crystal; system; theory; peak magnitude of the restoring force acting on the F recoil [eV/Å]; fluorine height increase Δh at peak force [Å]; trajectory angle to the surface normal upon detachment of the fluorine [deg]; lateral kinetic energy of the F atom as it clears the surface [eV]; instantaneous kinetic energy of the substrate atoms as the F breaks clear [eV]; maximum atomic displacement in the slab as the F atom clears the surface [Å]
AlN(10-10) with F on all top-layer Al sites and H on all top-layer N sites, one atom per site; recoil ejection of F from the surface, 7.99 eV F recoil perpendicular to and away from the surface, outermost site, 1 F–Al surface bond, cell area 0.93 nm², 0 K, one run; r2SCAN molecular dynamics; 4.12; 0.62; 12; 0.04; 0.22; 0.32